r2SCAN meta-GGA gives MnFePt14 in Amm2 a mean Bader basin volume (Mn) of 9.7 Å³, a mean Bader basin volume (Fe) of 9.9 Å³ and a mean Bader basin volume (Pt) of 15.9 Å³.
r2SCAN+rVV10 predicts that KYS₂ in R-3m has a gap slope with pressure of -42.2 meV/GPa, a calculated gap slope with log volume of 2.07 eV, a calculated least direct gap slope with log volume of 2.06 eV and a hydrostatic bulk modulus of 49.0 GPa.